DD-PBE0 on HSE06 geometries predicts that Cl on C's site next to vanadium (V, which isn't a vacancy) on Si's site in 4H-SiC (P63mc) (4H polytype, charge +3, spin 1/2, on the quasi-cubic site of C and the quasi-cubic site of Si, about Cs symmetry) has a spin population summed over all C atoms of 0.03 electrons, a spin population summed over all Cl atoms of 0.01 electrons, a spin population summed over all Si atoms of 0.04 electrons and a spin population summed over all V atoms of 0.92 electrons. HSE06-D3(BJ)//r2SCAN+rVV10 gives the etch step *Al + *NH + HF(g) + H2O(g) → *Al-F + *NH-H + H2O(g) (HF splitting its H-F bond over Al and NH, with H2O as the proton's relay) on AlN(101̄0) facet whose top Al atoms each carry one OH and whose top N atoms each carry one H (computational cell spanning 0.93 nm² in the surface plane) (remark: the surface is metastable, as it has a lower form) a computed pre-reaction bandgap of the thin slab with surface states of 5.85 eV, a vacuum-aligned HOMO level of the starting slab of -7.55 eV and a slab LUMO energy vs. vacuum before the reaction step of -1.69 eV. r2SCAN molecular dynamics predicts that the recoil ejection of SiH from the surface of Si(100)-(2×1):H with one H per dimer Si atom (one trajectory following a 10.14 eV kick to the entire SiH group, 50° from the outward normal at a random open azimuth, 3 Si-Si bonds to the surface, Si 1.39 Å beneath the uppermost atom, cell area 1.18 nm², 0 K) has an increase in potential energy at t = 10.08 fs of 1.88 eV, an increase in potential energy at t = 21.02 fs of 4.26 eV, an increase in potential energy at t = 36.19 fs of 5.44 eV, an increase in potential energy at t = 56.91 fs of 6.40 eV, an increase in potential energy at t = 80.11 fs of 6.87 eV and an increase in potential energy at t = 105.1 fs of 7.17 eV. TASK gives a Ga vacancy near the interface of amorphous Al2O3 on β-Ga2O3(-201) (2.3 Å into the β-Ga2O3 from interface 1) (remark: one site in one model; shallow levels aren't counted; includes a wider rearrangement of the stack) a stable charge with the Fermi level at the VBM of β-Ga₂O₃ of 2 e and an equilibrium charge state for E_F at E_C of β-Ga₂O₃ of -3 e. rev-vdW-DF2 predicts that the band of the rock of CH3 bonded to C (mixed with the rock of CH2 bonded to C and N; the lower in wavenumber of 2 such; 2 modes per cell) at the reacting site after the step N-H* + Hf(NEtMe)4 → N-Hf(NEtMe)3* + HNEtMe on NH₂/NH-terminated β-Si₃N₄(0001) (6.0 NH₂ nm⁻², 6.0 NH nm⁻²) (cell covering 1.5 square nanometres) (remark: not checked against measurements; the product may have lower forms) has a surface-normal component of the infrared intensity per cell of 26 km/mol. HSE06 hybrid DFT predicts that interstitial O near the interface of amorphous Al2O3 on amorphous InGaZn4O7 (0.7 Å into the amorphous Al2O3 from interface 1, bonded to 1 Al + 3 Zn at charge +1, bonded to 1 Al + 1 Ga + 1 Zn at charge -2, Fermi level at the VBM of amorphous InGaZn4O7, against O2 molecules) (remark: one site in one model; the defect moves or rebonds away from this site; not converged with the cell's size; its depth differs with its charge; not checked against measurements) has a formation energy of the +1 charge state of 0.32 eV. RPBE on r2SCAN geometries gives silicon interstitial in amorphous TaB₂ (relaxed from the largest voids, site-averaged) (remark: not checked against measurements; a learned potential made the glass) an insertion energy relative to bulk Si of 1.01 eV. RPBE on r2SCAN geometries gives vanadium interstitial in amorphous NbN (relaxed from the largest voids, site-averaged) (remark: not checked against measurements; a learned potential made the glass; the glass settled further at some sites) an insertion energy relative to bulk V of -0.29 eV. HSE06 hybrid DFT gives interstitial oxygen near the interface between amorphous HfO₂ and the underlying amorphous In₂O₃ (3.4 Å deep in the a-HfO₂ layer measured from interface 2, with bonds to 3 Hf and 1 O when charged 0, and to 3 Hf when charged -2) (remark: one site in one model; one charge is only metastable; its depth differs with its charge; this method missed its lab check) a defect level (0/-2) above E_V of a-In₂O₃ of 2.30 eV, an energy from the 0/-2 transition level up to the amorphous In₂O₃ CBM of -0.26 eV, a defect level (0/-2) above E_V of a-HfO₂ of 2.32 eV and an energy from the 0/-2 transition level up to the amorphous HfO₂ CBM of 3.23 eV. HSE06+D3(BJ) predicts that (V_O + N) near the interface of monolayer WS₂ with an overlying amorphous HfO₂ film (at a depth of 1.1 Å in amorphous HfO₂ from interface 1) (remark: one site in one model) has a total spin moment in charge state 0 of 1 μB, a N–Hf bond length, the shortest bond of the N atom, in charge state 0 of 2.125 Å, an IAO charge of the N atom, charge state 0 of -0.72 e and a largest Hirshfeld atomic magnetic moment, on N, in charge state 0 of 0.72 μB. optB86b-vdW on r2SCAN geometries gives Be migration by the interstitial mechanism in V2AlC (P63/mmc) (remark: not checked against measurements) a barrier to migration parallel to the (001) plane of 0.96 eV, an upper bound on the migration barrier for three-dimensional diffusion of 3.40 eV and a transition-state solution energy of Be, highest saddle, vs. elemental bulk Be of 2.77 eV. r2SCAN on r2SCAN+rVV10 geometries predicts that a Si atom (in H8NSi3; bonded to 3 H and N) of reacted trisilylamine (split into H8NSi3 (on Cu) and H (on Cu)) on bare Cu(100) (coverage 0.99 per nm²) (remark: other products may be lower) has a Si Bader charge (ground state) of 2.70 e, a Bader charge on core-ionised Si, counting the hole's positive charge of 1.77 e and an extra electrons in the adsorbate's Bader volumes with the core hole relative to the ground state (overestimate of charge transfer) of 0.66. LAK on r2SCAN geometries gives an O atom (bonded to 4 In; 3.56 Å from the defect) (the higher in coupling of 2 such) at an O vacancy (charge 0; the missing O was bonded to 2 In and 1 Ga; nearest metals In at 1.9 Å, In at 2.1 Å, Ga at 2.1 Å, In at 3.4 Å and In at 3.5 Å) in amorphous In-Ga-O with In:Ga = 3:1 (remark: such values missed their lab check; a learned potential made the glass; it may ionize in a larger cell) a ¹⁷O C_Q of -1.47 MHz. dielectric-dependent r2SCAN hybrid on r2SCAN geometries gives interstitial Ni at the core of the pure-edge Lomer dislocation with P core atoms in GaP (gallium phosphide) (F4̄3m) (Burgers vector 1/2⟨110⟩, line along ⟨110⟩, glide plane (001), core structure: 5/7 ring, one defect per 15.4 Å of line) (remark: the same calculation in r2SCAN missed its lab check in Si; the crystal between the cell's cores is strongly sheared) a defect–dislocation binding energy for q = 0, positive for attraction of 0.60 eV. G0W0 from r2SCAN + r2SCAN relaxation energies predicts that Ta at an interstitial site (Taᵢ) in YAG (YAG) (Ia3̄d) (remark: a lower state may be missing; spin-orbit coupling matters here, and is left out; less sure for a partly filled d or f shell; a charge may not be stable; the host's gap may be too narrow; not converged with the cell's size; not checked against measurements) has a (1-/0) acceptor level above the valence band of 6.53 eV. PBEsol on HSE06 geometries predicts that the La-Sc pair (La_Zr–Sc_Zr) in baddeleyite (zirconia) (charge -1, spin 1/2, about C1 symmetry, nucleus: O with 1 O at 2.12 Å, 3 Zr at 2.18 to 2.21 Å and 1 Sc at 2.66 Å, 2.12 Å from the atom with the most spin) (remark: this charge is never the stable one) has an a_iso(¹⁷O) of -55.0 MHz, a uniaxial hyperfine constant b of the oxygen-17 nucleus (A∥ = a + 2b) of -66.8 MHz, an electric quadrupole interaction constant eQV_zz/h of O-17 of -5.95 MHz and a spin density integrated over the atom's Voronoi cell of 0.426 electrons. TASK on r2SCAN geometries predicts that GaAs (space group F-43m) doped with 6.9×10²⁰ cm⁻³ Sn occupying 3.12% of the As sublattice (non-SOC calculation, ordered array of neutral impurities, host at its undoped r2SCAN lattice constants) (remark: not checked against measurements) has a computed undoped band-gap energy E_g0 of 1.550 eV. r2SCAN-D4//ωB97X-D3(BJ) predicts that gaseous OsBr2 (name: osmium dibromide) (remark: not checked against measurements; this method's vertical and adiabatic electronic energies are in an impossible order, so at least one is poor) has an adiabatic electron affinity EA_ad of 2.98 eV and a vertical detachment energy (VDE) of the anion of 2.84 eV. GGA-PBEsol gives a single Pt adatom at a close-packed step of Ag(100) (remark: the adatom is metastable, as it's lower once it enters or rearranges the surface) an E(step foot) − E(terrace) of -0.426 eV. r2SCAN on r2SCAN+rVV10 geometries predicts that the reaction Si-O + NH3 → Si-NH2 + H-O of one molecule with one Si-O bond in BSG (Si₃₀B₈O₇₂, B:Si = 4:15) (one representative site, d(Si–O) = 1.61 Å, ∠Si–O–Si = 144°, attacked Si bound to 4 O, leaving O to 2 Si) (remark: not checked against measurements; the glass is a bond-switching model) has an encounter complex energy relative to the infinitely separated molecule and glass of -0.20 eV. transition-state theory on HSE06-D3(BJ)//r2SCAN+rVV10 predicts that the reaction O-H* + Ni(dmamp)2 → O-Ni(dmamp)* + Hdmamp (first ligand exchange; dmamp = 1-dimethylamino-2-methyl-2-propoxo) on low-cristobalite SiO₂(101) with 4.9 single silanol groups per square nanometre (cell cross-section 1.63 nm² parallel to the surface) (remark: r2SCAN+rVV10 missed its lab check on barriers; a higher saddle may lie on the way; a lower path may exist; a spin crossing wasn't calculated; the products lie above the transition state) has a log10[k(100 °C)/s⁻¹], starting from the adsorbed state of 10.9, a log10[k(200 °C)/s⁻¹], starting from the adsorbed state of 11.4, a log10[k(300 °C)/s⁻¹], starting from the adsorbed state of 11.6 and a log10[k(400 °C)/s⁻¹], starting from the adsorbed state of 11.8. r2SCAN on r2SCAN+rVV10 geometries gives an I atom (bonded to Hf, and to Ta of the surface; one of 4 alike) of intact adsorbed HfI4 on distorted cubic TaN(100) without adsorbates (surface coverage 0.65 nm⁻²) (remark: the thin slab distorts; the surface is metastable, as it has a lower form) an I Bader charge (ground state) of -0.57 e, a Bader charge on core-ionised I, counting the hole's positive charge of -0.05 e and an extra electrons in the adsorbate's Bader volumes with the core hole relative to the ground state (overestimate of charge transfer) of 0.67. r2SCAN+rVV10 predicts that wurtzite Al0.75Sc0.25N with Hf on 6.25% of the cation sites and compensating vacancies on 2.08% of the cation sites ((0001) film at -1% biaxial strain, one quasi-random Al32Sc12Hf3N48 cell, uniform polarization reversal through the layered hexagonal structure) (remark: this method missed its lab check; real films switch at far lower fields) has an ideal coercive field from the steepest point of the switching energy profile, forward of 24.1 MV/cm and a theoretical intrinsic coercivity from the steepest slope of the polarization-reversal path, backward of 23.6 MV/cm. r2SCAN+rVV10 predicts that perovskite (SrZrO₃)_8 containing 1 Zr-site Y and 1 O-site F (lowest-energy config. found, stress σ = 0, s.g. P1) (remark: not checked against measurements) has a maximum O displacement from the ideal position of 0.65 Å and a maximum F displacement from the ideal position of 0.62 Å.